Calculated properties

| Compound | Space group | System | Theory | Remark | Result |
|---|---|---|---|---|---|
| RhFeBaAs2 (100) surface | I-4m2 | 6.0 Å thin film | HSE06 | doubtful | work function 3.36 eV |
| La6CSb2 (111) surface | Fm-3m | 5.8 Å thin film | HSE06 | - | work function 2.75 eV |
| NaBH3 | P-1 | - | PBEsol | - | volume 9.3 Å³ per atom |
| Zn18Mg3S9PTe11 | Cm | - | HSE06 | - | calculated widest gap near the Fermi level 1.913 eV; calculated gap between filled and empty levels 0.000 eV |
| LiSbS | P21/m | - | r²SCAN+D4+SOC | doubtful: it includes the strain energy of another functional's geometry | formation energy -0.87 eV per atom |
| ZnRhZrMg (110) surface | F-43m | 9.1 Å thin film | HSE06 | - | density of states within about 0.2 eV of the Fermi level 0.536 states/eV per atom |
| Rb2Li2ThO4 | C2/m | F substituting for O (4-fold site), 1 in 16 | SevenNet-l3i5 (machine-learned potential) | - | substitution energy -0.70 eV |
| Mn2FeCo7 | P1 | - | MEAM (force field) | - | shear modulus (Hill average) 48.87 GPa; Young's modulus (Hill average) 135.2 GPa; highest zone-centre vibration of the computed cell 313.7 cm⁻¹; energy of mixing from MnFe4 and MnCo4 in the C2/m structure -30.24 meV/atom; Poisson's ratio (Hill average) 0.384; longitudinal speed of sound in a polycrystal 5.508 km/s |
| RuMoGe (11-20) surface | P-6m2 | 10.5 Å thin film | HSE06 | - | calculated band gap 0.00 eV |
| CaOF | C2/m | N replacing O (N_O), 12.5% N substitution | r²SCAN+D3(BJ) | - | net spin moment of the cell 1 μB; largest spin moment on one atom 0.392 μB |
| Ni5Co4 (001) surface | I4/mmm | 3.5 Å thin film | r2SCAN | - | work function 4.75 eV |
| AlSr3O4H | I4/mcm | neutral Al monovacancy (V_Al), 36 atoms/cell | PBEsol | - | net spin moment of the cell 2.905 μB; largest spin moment on one atom 0.643 μB |